DFT results

LiTiO2 in I41/amd
functional: DFT-PBEsol
volume: 8.5 Å^3/atom